First-principles data

| Formula | Symmetry | Case | Theory | Remark | Result |
|---|---|---|---|---|---|
| MgY$_5$Sc$_4$ (110) | P4/mmm | 7.3 Å film | DFT-r2SCAN | doubtful: it includes the strain energy of another functional's geometry | surface energy γ 1.1 J/m² |
| Ca$_4$Pt$_3$Ag (10$\bar{1}$0) | R$\bar{3}$m | 5.7 Å film | DFT-r2SCAN | - | electronic DOS in a window of about ±0.2 eV centered on the Fermi energy 0.324 states/eV per atom |
| TiPt6Sn | P4/mmm | - | WC | - | electronic DOS in a window of about ±0.4 eV centered on the Fermi energy 0.457 states/eV per atom |
| Pt$_2$PdAu$_9$ | P4/mmm | neutral Au-site vacancy (V$_{\mathrm{Au}}$) (site 1 of 4), 24-atom cell | DFT-PBEsol | - | electronic DOS in a window of about ±0.4 eV centered on the Fermi energy 0.498 states/eV per atom |
| Ca$_4$SnGeTe$_6$ | C2/m | - | DFT (LDA) | - | B$_0$ 47 GPa |
| CuNb$_2$Se$_6$ | - | S substitutional on Se (S$_{\mathrm{Se}}$) (site 2 of 3) in a sheet, 1 in 18 | DFT-HSE06 | - | electronic DOS in a window of about ±0.4 eV centered on the Fermi energy 0.291 states/eV per atom |
| ZrTiV$_2$Mo$_4$N$_8$ | C2/m | - | DFT-PBEsol | - | B$_0$ 340 GPa |
| AlB2-type yttrium diboride | - | Rh substitutional on Y (Rh$_{\mathrm{Y}}$), 1 in 8 | DFT-HSE06 | - | substitutional energy 1.2 eV |